Simulation summary

Crystal & Symmetry & Case & Theory & Result \\
\hline
NiGe2Se4 & P2/m & gap: HSE06, wavelength: 1550, thickness: 500 & an independent-particle absorption spectrum with spin-orbit coupling (PBE, with HSE06's shift) & calculated height of the onset of absorption above the band gap with spin-orbit coupling 0.74 eV; spread of the onset of absorption between polarisations with spin-orbit coupling 0.20 eV; absorption coefficient at 1550 nm with spin-orbit coupling 0.00 per μm; limiting solar efficiency of a film 500 nm thick with spin-orbit coupling 12.8 %; refractive index at 1550 nm with spin-orbit coupling 3.07; birefringence at 1550 nm with spin-orbit coupling 0.372 \\
Ba2OTe & P4/nmm & gap: HSE06, wavelength: 589, thickness: 500 & an independent-particle absorption spectrum with spin-orbit coupling (r2SCAN, with HSE06's shift) & calculated height of the onset of absorption above the band gap with spin-orbit coupling 0.22 eV; refractive index at 589 nm with spin-orbit coupling 2.34; birefringence at 589 nm with spin-orbit coupling 0.098 \\